Within r2SCAN with independent particles and HSE06's gap, at long wavelengths, CsF5 [Imm2] is found to have a zero-frequency birefringence at the independent-particle level of 0.568 and an index of refraction n(λ → ∞) at the independent-particle level of 1.74.

Y<sub>3</sub>Ru<sub>4</sub>Zn<sub>7</sub> [Immm] was studied in r2SCAN, from the Fermi surface, where its ⟨ω<sub>p</sub>⟩ equals 2.90 eV.

AlTaO4 [P3121] was studied in r2SCAN+rVV10, where its mass per unit volume equals 4.53 g/cm^3, its energy relative to competing phases equals 207 meV per atom and its cohesion energy equals 6.97 eV per atom. When AlTaO4 (alumotantite, Pbcn) is measured, the density is 7.47 g/cm³.

Sr<sub>2</sub>OF<sub>2</sub> [P3m1] was studied in HSE06 hybrid DFT, where its calculated band gap E<sub>g</sub> equals 5.37 eV.